monolayer α-In$_{2}$Se$_{3}$-type Ga$_{2}$SSe$_{2}$ whose planes run S, Ga, Se, Ga, Se from the bottom, relaxation started from the polar configuration with the tetrahedral metal site below the octahedral one
functional: r2SCAN+rVV10
remark: not checked against measurements
Ga-Se distance (Ga with 4 neighbors): 2.32 Å
Ga-S distance (Ga with 4 neighbors): 2.36 Å
shortest Ga-Se distance (Ga with 6 neighbors): 2.48 Å
longest Ga-Se distance (Ga with 6 neighbors): 2.68 Å

reaction RhCp(CO)2* → Rh(cyclo[CCHCHCHCH])(CO)2* + H* on Rh(211) precovered with 1.7 (Cp) per nm², slab area 1.78 × 10⁻¹⁴ cm² per cell
functional: harmonic transition-state theory on r2SCAN+rVV10//rev-vdW-DF2
remark: the same calculation in rev-vdW-DF2 missed its lab check on clean surfaces' barriers; the layer rearranges into a higher form than its reference, and a lower one may exist; the search may have missed a lower arrangement of the layer; the barrier may be too low, as DFT didn't follow the whole path; DFT didn't follow the whole path; the saddle is mainly another motion than the bond's breaking; the slab's lower magnetic state isn't used; may be too fast, as any rise to the separated fragments isn't counted
log10 of the reaction probability per collision from the gas (300 °C, if the layer doesn't block it): 0.0

amorphous In-Ga oxide (In:Ga = 2:1), Ga atom (bonded to 5 O; 2.40 Å from the defect) at interstitial H (charge -1; as a hydroxyl; nearest metals Ga at 2.4 Å, In at 2.5 Å, In at 2.7 Å, In at 2.9 Å and In at 3.0 Å)
functional: r2SCAN
remark: not checked against measurements; a learned potential made the glass; the structure isn't a minimum in HSE06; it may ionize in a larger cell; metals trap two of the electrons, and in HSE06 such forms are almost never as stable as charge +1; without the cell's charged background, about 0.2 eV higher per unit of positive charge; with the core hole its sign may differ
initial-state Ga 1s binding-energy shift (relative to its element's mean in the defect-free film): 0.12 eV
initial-state Ga 1s binding-energy shift (relative to the same atom without the defect): 0.24 eV

Be and Ti co-doped wurtzite AlN (16.7% and 16.7% of cation sites, respectively), stress-free, one Al$_{32}$Be$_{8}$Ti$_{8}$N$_{48}$ SQS, homogeneous ferroelectric reversal along the path through the layered-hexagonal nonpolar reference
functional: PBEsol
remark: not checked against measurements
switching barrier: 104.2 meV per formula unit
energy of the reversed state relative to the start, with the dopants left in place: 0.1 meV per formula unit
spontaneous polarization (half the charge switched along c): 127.3 μC/cm²